Calculated properties

Task: estimate the r2SCAN ΔSCF result for a Ga atom (neighbours O at 1.86, 1.89, 1.97 and 2.16 Å; H at 1.65 Å; nearest metal In at 2.90 Å; 1.65 Å from the defect) at an O vacancy holding two H (charge 0; as two H on metals; the missing O was bonded to 2 In and 2 Ga; nearest metals Ga at 2.2 Å, Ga at 2.2 Å, In at 2.3 Å, In at 2.8 Å and In at 3.4 Å) in amorphous ternary oxide containing indium and gallium in a mole ratio of 1 to 1 (remark: not checked against measurements; a learned potential made the glass).
Answer: EB(Ga 2p) − ⟨EB(Ga 2p, defect-free film)⟩ -0.33 eV